## a-InGaZnO4 cooled at a rate of 3 × 10¹² K/s, 24 Ga atoms, defect-free, melt-quenched sample 1
r2SCAN with semicore states results
remark: such values missed their lab check; a learned potential made the glass
mean absolute C_Q(⁷¹Ga) (all sites): 17.8 MHz
average absolute ⁷¹Ga NQCC (C_Q) across the 15 sites bonded to 4 O atoms: 20.5 MHz
average absolute ⁷¹Ga NQCC (C_Q) across the 9 sites bonded to 5 O atoms: 13.3 MHz